Hg1 Se1 Te2 Zn2 in #119 by MACE-MPA-0 (machine-learned potential) => bulk elastic modulus 43 GPa
B1 In1 Sb2 in #160 by PET-MAD-S 1.6 (machine-learned potential) => bulk elastic modulus 53 GPa
Al7 As2 N2 P3 in #8 by SevenNet-0 (machine-learned potential) => bulk elastic modulus 96 GPa
CaCd2ZnO4 in P3m1 by MACE-MPA-0 (machine-learned potential) => bulk elastic modulus 89 GPa
Ge1 Mg1 O4 Zn1 in #74 by rigid-ion Morse (force field) => bulk elastic modulus 170 GPa
2H-aluminum phosphide by rev-vdW-DF2 => bulk elastic modulus 83 GPa; vs experiment: AlP (F-43m): bulk modulus = 95 GPa
Cd2 Mg1 O5 Zn2 in #160 by MACE-MPA-0 (machine-learned potential) => bulk elastic modulus 104 GPa
Ga2 Nb3 Ti3 in #25 by PET-MAD-S 1.6 (machine-learned potential) => bulk elastic modulus 111 GPa
Al3 In1 La2 in #25 by PET-OMat-S (machine-learned potential) => bulk elastic modulus 53 GPa
Cs2AgSbI6 in P4/mmm by PBE+D3 => bulk elastic modulus 19 GPa
3R-MoSSe in R3m by GFN1-xTB (tight binding) (remark: doubtful: it relaxed to a cell whose proportions differ from the given one's by over 8%) => bulk elastic modulus 50 GPa
Cu4 Fe3 Pd3 Pt2 in #10 by PET-OMat-S (machine-learned potential) (remark: not the ground state) => bulk elastic modulus 155 GPa